| Compound | Symmetry | Theory | Polycrystalline longitudinal elastic wave velocity v_l [km s⁻¹] | Transverse elastic wave velocity in the polycrystal [km s⁻¹] | θ_D from the mean sound velocity [K] |
|---|---|---|---|---|---|
| Cu3Ir | No. 25 | DFT (PBEsol) | 4.725 | 2.115 | 308.5 |
| Ir2Li | No. 227 | MACE-MPA-0 (machine-learned potential) | 3.658 | 1.741 | 231.5 |
| ZnBeSi2Sb3P | No. 1 | r2SCAN meta-GGA | 5.230 | 3.110 | 357.1 |
| Ba2Ca6Zn3Ag | I4mm | DFT (PBEsol) | 3.493 | 2.035 | 212.9 |